Calculated properties

| formula | space group | method | remark | result | experiment |
|---|---|---|---|---|---|
| V4MnFe2 | P4/mmm | r²SCAN | - | saturation magnetic polarisation Js 0.00 T; unsigned degree of spin polarisation at EF 0.00 % | - |
| trigonal BeNiHfS₄ | #156 | r2SCAN+rVV10 | - | saturation magnetic polarisation Js 0.00 T; unsigned degree of spin polarisation at EF 8 % | - |
| trigonal Hf₅Fe₂Cu | #156 | r²SCAN | the magnetic order is undecided | saturation magnetic polarisation Js 0.29 T; min(E_non-FM) − EFM 0.0 meV per magnetic atom | - |
| La2PdIrO6 | P21/m | r²SCAN | - | saturation magnetic polarisation Js 0.00 T; min(E_non-FM) − EFM -56.8 meV per magnetic atom | - |
| Sr2FeOsO6 | I4/m | r2SCAN+U | - | saturation magnetic polarisation Js 0.00 T | - |
| Sc2HfN | C2/m | r²SCAN | the magnetic order is undecided | saturation magnetic polarisation Js 0.07 T; unsigned degree of spin polarisation at EF 16 % | - |
| orthorhombic Cu₃FeO₆ | #73 | r2SCAN+U | the magnetic order is undecided | saturation magnetic polarisation Js 0.12 T; unsigned degree of spin polarisation at EF 100 %; min(E_non-FM) − EFM -79 meV per magnetic atom | - |
| triclinic Cu₃SF | #1 | r2SCAN+rVV10 | - | saturation magnetic polarisation Js 0.01 T; unsigned degree of spin polarisation at EF 4 %; min(E_non-FM) − EFM -9 meV per magnetic atom | - |
| rhombohedral Ac₂NiMnO₆ | #148 | r2SCAN+U | - | saturation magnetic polarisation Js 0.48 T; min(E_non-FM) − EFM 42 meV per magnetic atom | - |
| InVO3 | C2 | r2SCAN+U | the magnetic order is undecided | saturation magnetic polarisation Js 0.30 T | - |
| triclinic Y₂IrO₅ | #2 | r²SCAN | - | saturation magnetic polarisation Js 0.00 T; min(E_non-FM) − EFM -9 meV per magnetic atom | - |
| monoclinic PtTiF₄ | #11 | r2SCAN+U | the magnetic order is undecided | saturation magnetic polarisation Js 0.05 T; unsigned degree of spin polarisation at EF 18 %; min(E_non-FM) − EFM 0.0 meV per magnetic atom | - |
| Ba2CaIrO6 | Fm-3m | r2SCAN+rVV10 | - | saturation magnetic polarisation Js 0.00 T | - |
| triclinic Li₈Mn₃Ge₄O₁₅ | #1 | r2SCAN+U | the magnetic order is undecided | saturation magnetic polarisation Js 0.17 T; min(E_non-FM) − EFM -162.4 meV per magnetic atom | - |
| monoclinic Ni₃Cr₂O₆ | #12 | r2SCAN+U | - | saturation magnetic polarisation Js 0.00 T; min(E_non-FM) − EFM -4 meV per magnetic atom | - |
| rhombohedral GaMoO₃ | #148 | r2SCAN+U | - | saturation magnetic polarisation Js 0.00 T; min(E_non-FM) − EFM -314 meV per magnetic atom | - |
| monoclinic Fe₃Sb₂ | #12 | r2SCAN+rVV10 | the magnetic order is undecided | saturation magnetic polarisation Js 0.97 T; unsigned degree of spin polarisation at EF 44 %; min(E_non-FM) − EFM 0.0 meV per magnetic atom | - |
| Fe3O4 | Imma | r2SCAN+U | - | saturation magnetic polarisation Js 0.62 T | Fe3O4 (spinel, Fd-3m): saturation magnetisation 0.6 T (293 K) |
| SrNbO2 | I4/mmm | r²SCAN | - | saturation magnetic polarisation Js 0.00 T; unsigned degree of spin polarisation at EF 0.00 %; min(E_non-FM) − EFM -7 meV per magnetic atom | - |
| CoMo2F12 | P-1 | r2SCAN+U+rVV10 | - | saturation magnetic polarisation Js 0.06 T; min(E_non-FM) − EFM -4 meV per magnetic atom | - |
| monoclinic NiAu₂ZrO₄ | #6 | r2SCAN+U | the magnetic order is undecided | saturation magnetic polarisation Js 0.15 T; unsigned degree of spin polarisation at EF 41 % | - |
| monoclinic Cu₂CoSbO₅ | #14 | r2SCAN+U+rVV10 | - | saturation magnetic polarisation Js 0.22 T; min(E_non-FM) − EFM -26 meV per magnetic atom | - |
| Mg2VSe4F | Pm | r2SCAN+rVV10 | the magnetic order is undecided | saturation magnetic polarisation Js 0.13 T; unsigned degree of spin polarisation at EF 57 %; min(E_non-FM) − EFM -10 meV per magnetic atom | - |
| Sr3IrO5 | Immm | r²SCAN | - | saturation magnetic polarisation Js 0.00 T; min(E_non-FM) − EFM -27 meV per magnetic atom | - |